Simulation summary

The reaction C3H9Si* + H2O → C3H10OSi + H* at a full inhibitor layer of (dimethylamino)trimethylsilane (bound by SiMe3(NMe2) + H* → SiC3H9* + C2H7N; 2.7 per nm²) on amorphous MoO3 surface bearing 4.1 OH groups per square nanometer, a model of the native oxide on Mo metal (1.46 nm² periodic slab, gas held at 10 Pa) was studied in transition-state theory on optB88-vdW//r2SCAN+rVV10 (remark: r2SCAN+rVV10 missed its lab check on layers' densities and losses; an approximate top, which may be no true saddle; one patch of a glass that a learned potential made; the loss may only thin the layer; with estimated vibrations), where its log10 of the site-normalized net reaction rate in s⁻¹ at 150 °C, with competing channels neglected equals -9.9, its log10 of the site-normalized net reaction rate in s⁻¹ at 250 °C, with competing channels neglected equals -7.9, its log10 of the site-normalized net reaction rate in s⁻¹ at 350 °C, with competing channels neglected equals -6.5 and its log10 of the site-normalized net reaction rate in s⁻¹ at 450 °C, with competing channels neglected equals -5.5.

Within transition-state theory on rev-vdW-DF2//r2SCAN+rVV10, the reaction [C4H7O]* + Ru(chd)(CO)3 → [C4H7O]Ru(chd)(CO)2* + CO (Ru(chd)(CO)3 = tricarbonyl(1,3-cyclohexadiene)ruthenium) at a full inhibitor layer of butanal (bound by butanal → C4H7O* + ½ H2; 5.6 per nm²) on clean TiN(100) (1.78 nm² periodic slab, gas held at 10 Pa) (remark: not checked against measurements; from a constrained structure, not a true saddle; its electronic state is in doubt; the final products' energy is unknown; with estimated vibrations) is found to have a log10 of the site-normalized net reaction rate in s⁻¹ at 150 °C, with competing channels neglected of -56.8, a log10 of the site-normalized net reaction rate in s⁻¹ at 250 °C, with competing channels neglected of -46.5 and a log10 of the site-normalized net reaction rate in s⁻¹ at 350 °C, with competing channels neglected of -39.5.